Calculated properties

Calculations on Zr₃S₃Se₂Te (P3m1) with optB88-vdW yield a D(E) averaged from about 0.4 eV below to about 0.4 eV above E_F of 0.237 states/eV per atom. Calculations on Hg₄Zn₃STe₆ (Cm) with optPBE-vdW yield a calculated band-gap energy of 0.00 eV. Calculations on the (110) surface of Mg3La4Co2 (P2/m) (13.2 Å film) with HSE03 (remark: doubtful: it includes the strain energy of another functional's geometry) yield a specific surface energy of 0.81 J/m^2. Calculations on the (110) surface plane of AuKC₂ (P4/mmm) (14.9 Å thick) with HSE06 yield a calculated E_g^dir of 2.835 eV. Calculations on the neutral Sc vacancy (site 2 of 3) in MoSc₃N₄ (P2/c) (32-site supercell) with PBEsol yield a D(E) averaged from about 0.4 eV below to about 0.4 eV above E_F of 0.237 states/eV per atom. Calculations on a neutral Hf antisite on the Ti site in Cr₄TiHf (F4̄3m) (24-site supercell) with r2SCAN yield a mean outward relaxation of the nearest neighbours around the defect of 0.017 angstrom and a max. displacement of host atoms of 0.021 angstrom. With HSE06, we obtain for the (110) surface plane of AlCoIrTi (P4mm) (8.5 Å thick) a D(E) averaged from about 0.2 eV below to about 0.2 eV above E_F of 0.226 states/eV per atom. With r2SCAN, we obtain for substitutional W on the Mo site in A15 Mo₃Ge (dopant: W, 16.7%) a lattice constant a of 4.939 angstrom, a mean distance between the dopant and its 14 nearest neighbours of 2.869 angstrom and a ΔV/V (per-atom volumes) of 0.274 %.